| formula | symmetry | system | method | remark | heat of formation [eV per atom] | experimental value |
|---|---|---|---|---|---|---|
| cubic Cu3Zn | Fm-3m | - | RPA@PBEsol | doubtful: it includes the strain energy of another functional's geometry | -0.07 | Cu3Zn (phase not stated): formation enthalpy = -30.1 kJ/mol (298 K) |
| Ta4C3Si | Pmm2 | - | HSE06 | - | -0.11 | - |
| monoclinic Al3ScN4 | Pm | - | r2SCAN | - | -1.63 | - |
| Ti4RuAlN2 | P-6m2 | - | r2SCAN | - | -1.24 | - |
| rhombohedral NbCd2YO6 | R3 | - | r2SCAN | - | -2.51 | - |
| hexagonal WP | P63/mmc | starting prototype: wurtzite | rSCAN | doubtful: it includes the strain energy of another functional's geometry | 0.23 | - |
| orthorhombic AlGa2In2Sb5 | Imm2 | - | r2SCAN | - | -0.23 | - |
| La6Ga2NO | Fm-3m | - | PBEsol | - | -1.18 | - |